Crystal & Space group & System & Functional & Distance from the Fe atom to its nearest neighbour, F (charge -1) [Å] & Displacement of the Fe atom from the lattice site (charge -1) [Å] \\
\hline
α-AlF3 & R-3c & Fe on Al's site & HSE06 & 1.98 & 0.00 \\